compound, case, functional, remark, result
surface reaction (CH₃)₃CNH₂(ads) → CH₃C(CH₂)(CH₃)NH₂(ads) + H(ads) on Cp-covered Rh(111) (1.9 Cp nm⁻²), surface cell area 1.57 nm², RPBE//rev-vdW-DF2, "the reactant is unbound in this method, so this means little", "forward barrier Ea,fwd, referenced to the adsorbed reactant 1.09 eV"
reaction Ru(acac)2(CO)2* → Ru(acac)2(CO)* + CO* on Al-terminated RuAl(100) precovered with 1.9 acac per nm², "1.61 nm² cell, acac: acetylacetonate", RPBE//rev-vdW-DF2, an adsorbed state may be short-lived, "forward barrier Ea,fwd, referenced to the adsorbed reactant 1.36 eV"
"Al–Cl bond cleavage in surface-bound Al(N(CH₃)₂)3Cl, giving adsorbed Al(N(CH₃)₂)3 and adsorbed Cl, on Al-terminated D023 ZrAl₃(110)", -, optB88-vdW//rev-vdW-DF2, the same calculation in rev-vdW-DF2 missed its lab check, "forward barrier Ea,fwd, referenced to the adsorbed reactant 0.73 eV"
breakdown of CH₂NN already adsorbed on platinum (111) into CH₂* and N₂*, -, r2SCAN+rVV10//rev-vdW-DF2, the same calculation in rev-vdW-DF2 missed its lab check, "forward barrier Ea,fwd, referenced to the adsorbed reactant 0.42 eV"
HCOOH(ads) → CHOH(ads) + O(ads) on Ir(111) at a CO precoverage of 7.8 nm⁻², surface cell area 1.03 nm², r2SCAN+rVV10//rev-vdW-DF2, "the same calculation in rev-vdW-DF2 missed its lab check on clean surfaces' barriers; the barrier may be too high, as the path starts above the reactants' lowest state; the layer rearranges into a higher form than its reference, and a lower one may exist", "forward barrier Ea,fwd, referenced to the adsorbed reactant 1.55 eV; transition-state energy referenced to the vapor-phase reactant 0.75 eV; TS energy shift, covered minus clean surface, gas-referenced 0.78 eV"
reaction Ru(EtCp)2* → Ru(EtCp)* + (EtCp)* on Ru(10-15), -, optB88-vdW//rev-vdW-DF2, "the same calculation in rev-vdW-DF2 missed its lab check; an adsorbate's ring lies on the surface, and has nearly left its metal", "forward barrier Ea,fwd, referenced to the adsorbed reactant 0.00 eV"
elementary step Ni(PF₃)₄* → Ni(PF₃)₃* + PF₃* on NiAl(110) (Al/Ni termination) precovered with 1.8 CH₃CH(CH₂)CH₃ per nm², surface cell area 1.64 nm², optB88-vdW//rev-vdW-DF2, "the same calculation in rev-vdW-DF2 missed its lab check on clean surfaces' barriers; only an estimate, as no saddle converged", "forward barrier Ea,fwd, referenced to the adsorbed reactant 1.36 eV; transition-state energy referenced to the vapor-phase reactant 0.43 eV; TS energy shift, covered minus clean surface, gas-referenced -0.14 eV"
cleavage of C₂H₅* into C₂H₄* and H* on Al/Cu-terminated η2-CuAl(001) (setting with b shortest and a longest), -, optB88-vdW//rev-vdW-DF2, the same calculation in rev-vdW-DF2 missed its lab check, "forward barrier Ea,fwd, referenced to the adsorbed reactant 1.36 eV"